Crystal	Space group	Functional	Remark	Formation energy referenced to the P63mc phases of BP and BAs [meV/atom]
B4As3P	P63mc	Hartree-Fock	doubtful: it includes the strain energy of another functional's geometry	7.496
B8As3P5	Cm	PBEsol+D3	doubtful: it includes the strain energy of another functional's geometry	8.525